Computed values

| crystal | space group | theory | result |
|---|---|---|---|
| La3Pt4Ge2 | C2/m | r2SCAN meta-GGA | width of hyperbolic range 0.00 eV; mean interband ε2 from 800 to 2500 nm 40 |
| Sn3Te2Se | Immm | r2SCAN+rVV10 | bulk modulus 49 GPa |
| Ra4SeS3 | Cmmm | r2SCAN+rVV10 | formation energy -2.27 eV per atom |
| Na4CrRh3S8 | R-3m | r2SCAN meta-GGA | mean Bader charge (Na) 0.86 e; mean Bader charge (Cr) 1.41 e; mean Bader charge (Rh) 0.63 e; mean Bader charge (S) -0.84 e |